First-principles data

When the reaction O-SnCl* + Sb(SiMe3)3 → O-Sn(Sb(SiMe3)2)* + SiMe3Cl (ligand swap with a co-reactant; following O-H* + SnCl2 → O-SnCl* + HCl; the grafted Sn is bonded to one O and one OH of the surface) on silanol-terminated SiO2(101) in the α-cristobalite structure, α_OH = 4.9 OH/nm² (single silanols only) (surface supercell of 1.63 nm²) is calculated with r2SCAN+rVV10, the ΔE_ZPE of the intrinsic activation barrier (adsorbed state → TS) is -0.01 eV, the ZPE(TS) − ZPE(separated reactants) is -0.01 eV, the ZPE(adsorbed state before reaction) − ZPE(separated reactants) is 0.00 eV and the change in zero-point energy from the separated reactants to the separated products is 0.02 eV.
We ran r2SCAN+rVV10 on the etch step (*Ge)SiH2Cl + HF(g) → *GeH + SiH2ClF(g) (HF breaking the last Si-Ge back bond) on (111)-oriented germanium in which every top surface atom carries one H atom (in-plane cell area of 1.25 nm²) and found that its vibrational zero-point correction to ΔE‡ with respect to the pre-reaction adsorption complex is -0.10 eV, its ΔZPE (separated reactants → TS) is -0.06 eV, its ΔE_ZPE of adsorption into the pre-reaction state is 0.05 eV and its ZPE(separated products) − ZPE(separated reactants) is 0.02 eV.
When the reaction Ge2H6(g) → Ge2H5* + H* (dissociative adsorption) at the two atoms of one dimer (bare Ge and bare Ge) on clean Si(001)-(2×1) (surface supercell of 2.36 nm²) is calculated with r2SCAN+rVV10, the ΔE_ZPE of the intrinsic activation barrier (adsorbed state → TS) is -0.04 eV and the ZPE(adsorbed state before reaction) − ZPE(separated reactants) is -0.02 eV.